DFT results

With r2SCAN with spin-orbit coupling, by independent particles and with the shift to G0W0's gap, we obtain for ordered Cd0.5Zn0.5Te0.25Se0.75 in C2, No. 5 (gap: G0W0, wavelength: 589, thickness: 500) (remark: rough) an α at 589 nm with spin–orbit interaction of 2.11 per μm.